ordered Ba$_{0.5}$Sr$_{0.5}$LaAg$_4$ (Immm) by PET-MAD-S 1.6 (machine-learned potential) => Voigt–Reuss–Hill shear modulus 17.52 GPa, modulus of elasticity (Hill average) 47.04 GPa, polycrystalline Poisson's ratio ν (Hill average) 0.342, v$_L$ (polycrystal) 3.203 km/s, transverse elastic wave velocity in the polycrystal 1.569 km/s, θ$_D$ from the mean sound velocity 175.8 K
Cs$_2$AlBr$_5$ (P4/mmm) by PET-MAD-S 1.6 (machine-learned potential) => Voigt–Reuss–Hill shear modulus 6.81 GPa, modulus of elasticity (Hill average) 16.93 GPa, stiffness matrix element C11 20.81 GPa, stiffness matrix element C12 1.09 GPa, stiffness matrix element C13 6.48 GPa, stiffness matrix element C33 35.22 GPa
Cs2SnCl4I2 (I4/mmm) by PBEsol+D3(BJ)-ATM => Voigt–Reuss–Hill shear modulus 7.07 GPa, modulus of elasticity (Hill average) 18.61 GPa, stiffness matrix element C11 26.54 GPa, stiffness matrix element C12 11.51 GPa, stiffness matrix element C13 14.86 GPa, stiffness matrix element C33 18.31 GPa
Ta$_3$TiC$_2$Sn$_2$ (P3m1) by PET-OMAD-S (machine-learned potential) => Voigt–Reuss–Hill shear modulus 73.66 GPa, modulus of elasticity (Hill average) 192.0 GPa, stiffness matrix element C11 242.8 GPa, stiffness matrix element C12 103.9 GPa, stiffness matrix element C13 131.8 GPa, stiffness matrix element C33 246.4 GPa
TiMoSi (P$\bar{6}$2m) by DFT (PBEsol) => Voigt–Reuss–Hill shear modulus 85.54 GPa, modulus of elasticity (Hill average) 224.3 GPa, stiffness matrix element C11 326.5 GPa, stiffness matrix element C12 153.6 GPa, stiffness matrix element C13 140.8 GPa, stiffness matrix element C33 268.7 GPa
TaRh (Pnma) by PET-OMat-S (machine-learned potential) => Voigt–Reuss–Hill shear modulus 80.13 GPa, modulus of elasticity (Hill average) 214.6 GPa, polycrystalline Poisson's ratio ν (Hill average) 0.339, v$_L$ (polycrystal) 4.748 km/s, transverse elastic wave velocity in the polycrystal 2.343 km/s, θ$_D$ from the mean sound velocity 309.8 K
Cr2Sn3Ge (Amm2) by PET-OMat-S (machine-learned potential) => Voigt–Reuss–Hill shear modulus 54.13 GPa, modulus of elasticity (Hill average) 141.9 GPa, maximum zone-centre vibrational frequency of the computational cell 247.8 cm-1, excess enthalpy over a mechanical mixture of I4/mmm CrSn$_2$ and I4/mmm CrGe$_2$ 48.35 meV atom⁻¹, polycrystalline Poisson's ratio ν (Hill average) 0.311, v$_L$ (polycrystal) 4.863 km/s
MoIr2CuAl4 (P4mm) by PET-OMat-S (machine-learned potential) => Voigt–Reuss–Hill shear modulus 73.00 GPa, modulus of elasticity (Hill average) 192.2 GPa, stiffness matrix element C11 255.2 GPa, stiffness matrix element C12 143.4 GPa, stiffness matrix element C13 145.1 GPa, stiffness matrix element C33 205.5 GPa
Ga$_3$Bi$_3$TeSe$_5$ (Cm) by MACE-MPA-0 (machine-learned potential) => Voigt–Reuss–Hill shear modulus 14.90 GPa, modulus of elasticity (Hill average) 38.77 GPa, maximum zone-centre vibrational frequency of the computational cell 128.9 cm-1, excess enthalpy over a mechanical mixture of R$\bar{3}$m GaBiTe$_2$ and R$\bar{3}$m GaBiSe$_2$ 5.621 meV atom⁻¹, polycrystalline Poisson's ratio ν (Hill average) 0.301, v$_L$ (polycrystal) 2.806 km/s
ScIrGa (P$\bar{6}$m2) by PET-MAD-S 1.6 (machine-learned potential) => Voigt–Reuss–Hill shear modulus 49.96 GPa, modulus of elasticity (Hill average) 133.8 GPa, stiffness matrix element C11 261.3 GPa, stiffness matrix element C12 164.1 GPa, stiffness matrix element C13 70.01 GPa, stiffness matrix element C33 177.2 GPa
Cd3Pt4In (I4/mmm) by PET-OMAD-S (machine-learned potential) => Voigt–Reuss–Hill shear modulus 51.76 GPa, modulus of elasticity (Hill average) 139.8 GPa, stiffness matrix element C11 206.4 GPa, stiffness matrix element C12 121.2 GPa, stiffness matrix element C13 136.3 GPa, stiffness matrix element C33 206.9 GPa
Ba$_4$Zn$_5$Bi (C2/m) by PET-MAD-S 1.6 (machine-learned potential) => Voigt–Reuss–Hill shear modulus 11.08 GPa, modulus of elasticity (Hill average) 29.18 GPa, maximum zone-centre vibrational frequency of the computational cell 171.4 cm-1, polycrystalline Poisson's ratio ν (Hill average) 0.317, v$_L$ (polycrystal) 2.671 km/s, transverse elastic wave velocity in the polycrystal 1.383 km/s
GaAl$_2$BN$_4$ (R3m) by PET-OMat-S (machine-learned potential) => Voigt–Reuss–Hill shear modulus 88.18 GPa, modulus of elasticity (Hill average) 231.7 GPa, stiffness matrix element C11 300.8 GPa, stiffness matrix element C12 196.6 GPa, stiffness matrix element C13 91.78 GPa, stiffness matrix element C33 513.5 GPa
ordered MnS$_{0.8}$Se$_{0.2}$ (Cm) by SevenNet-0 (machine-learned potential) (remark: not the ground state) => Voigt–Reuss–Hill shear modulus 14.93 GPa, modulus of elasticity (Hill average) 41.08 GPa, polycrystalline Poisson's ratio ν (Hill average) 0.376, v$_L$ (polycrystal) 4.677 km/s, transverse elastic wave velocity in the polycrystal 2.084 km/s, θ$_D$ from the mean sound velocity 245.2 K
TiSi3O8 (P2/m) by PET-OMAD-S (machine-learned potential) => Voigt–Reuss–Hill shear modulus 176.6 GPa, modulus of elasticity (Hill average) 433.8 GPa, polycrystalline Poisson's ratio ν (Hill average) 0.228, v$_L$ (polycrystal) 10.86 km/s, transverse elastic wave velocity in the polycrystal 6.442 km/s, θ$_D$ from the mean sound velocity 1042 K
Ag$_2$TlGaO$_4$ (P$\bar{3}$m1) by hybrid DFT (HSE06) => Voigt–Reuss–Hill shear modulus 28.05 GPa, modulus of elasticity (Hill average) 78.30 GPa, stiffness matrix element C11 160.5 GPa, stiffness matrix element C12 88.80 GPa, stiffness matrix element C13 82.98 GPa, stiffness matrix element C33 352.2 GPa
NiCu$_3$Al$_4$ (P4/mmm) by MACE-MPA-0 (machine-learned potential) (remark: doubtful: it relaxed to a cell whose proportions differ from the given one's by over 8%) => Voigt–Reuss–Hill shear modulus 35.21 GPa, modulus of elasticity (Hill average) 96.29 GPa, stiffness matrix element C11 164.5 GPa, stiffness matrix element C12 112.8 GPa, stiffness matrix element C13 115.5 GPa, stiffness matrix element C33 116.0 GPa
Ga$_7$P$_2$As$_4$Sb (R3m) by DFT (PBEsol) => Voigt–Reuss–Hill shear modulus 40.99 GPa, modulus of elasticity (Hill average) 102.6 GPa, stiffness matrix element C11 128.8 GPa, stiffness matrix element C12 43.21 GPa, stiffness matrix element C13 33.72 GPa, stiffness matrix element C33 140.7 GPa
LaSH (P6$_3$/mmc) by PET-OMat-S (machine-learned potential) => Voigt–Reuss–Hill shear modulus 50.50 GPa, modulus of elasticity (Hill average) 124.7 GPa, stiffness matrix element C11 158.7 GPa, stiffness matrix element C12 50.19 GPa, stiffness matrix element C13 45.44 GPa, stiffness matrix element C33 115.2 GPa
MgHg$_2$WN$_4$ (I$\bar{4}$2m) by PET-MAD-S 1.6 (machine-learned potential) => Voigt–Reuss–Hill shear modulus 35.58 GPa, modulus of elasticity (Hill average) 96.17 GPa, stiffness matrix element C11 144.9 GPa, stiffness matrix element C12 87.58 GPa, stiffness matrix element C13 89.71 GPa, stiffness matrix element C33 147.8 GPa
2H delafossite AuAlO$_2$ by DFT (r2SCAN) => Voigt–Reuss–Hill shear modulus 78.46 GPa, modulus of elasticity (Hill average) 207.7 GPa, stiffness matrix element C11 331.7 GPa, stiffness matrix element C12 103.6 GPa, stiffness matrix element C13 102.8 GPa
LaRh2NiB (P4/mmm) by MACE-MPA-0 (machine-learned potential) => Voigt–Reuss–Hill shear modulus 43.43 GPa, modulus of elasticity (Hill average) 118.1 GPa, stiffness matrix element C11 243.6 GPa, stiffness matrix element C12 97.75 GPa, stiffness matrix element C13 88.34 GPa, stiffness matrix element C33 224.5 GPa
Ba2MgS2I2 (I4/mmm) by PET-OMat-S+D3(BJ) (machine-learned potential) => Voigt–Reuss–Hill shear modulus 19.79 GPa, modulus of elasticity (Hill average) 50.06 GPa, stiffness matrix element C11 70.72 GPa, stiffness matrix element C12 27.95 GPa, stiffness matrix element C13 17.59 GPa, stiffness matrix element C33 55.68 GPa
Sr3GaO (Pm-3m) by SevenNet-l3i5 (machine-learned potential) => Voigt–Reuss–Hill shear modulus 20.27 GPa, modulus of elasticity (Hill average) 50.83 GPa, stiffness matrix element C11 63.18 GPa, stiffness matrix element C12 20.00 GPa, stiffness matrix element C44 19.44 GPa, polycrystalline Poisson's ratio ν (Hill average) 0.254